{"compound": "monoclinic Ga1 In1 O4 Zn1", "space_group": "P2/m", "system": "F–H complex (F_i–H_i), Ga and Zn ordered in rows, charge +1, spin 1/2, about C1 symmetry, nucleus: Ga with 4 O at 1.81 to 1.86 Å, 2.6 Å from the atom with the most spin", "method": "PBEsol on HSE06 geometries", "remark": "a lower, rearranged state exists", "quadrupole coupling eQVzz/h of ⁶⁹Ga [MHz]": 16.7, "net spin on the atom (in its Voronoi cell) [electrons]": -0.003}